{"formula": "O-Co(CO)₂*-modified a-Al₂O₃ (7.2 OH per square nanometre), the chemisorbed product of O-H* + CoCp(CO)2 → O-Co(CO)₂* + CpH", "case": "reaction Co(CO)2* + H2 → Co(CO)(H2)* + CO (with the co-reactant's H-H bond parted), supercell area of 1.11 nm²", "xc": "r2SCAN+rVV10", "remark": "one patch of a glass that a learned potential made; the saddle covers only an earlier part of the step; the slab has a lower form", "Co–H separation at the saddle point for the bond that forms [Å]": 1.47, "Co–C separation at the saddle point for the bond that breaks [Å]": 1.80, "lower bound on the imaginary frequency of the transition state [cm⁻¹]": 578, "zero-point energy correction to the transition-state energy relative to the separated reactants [eV]": 0.10}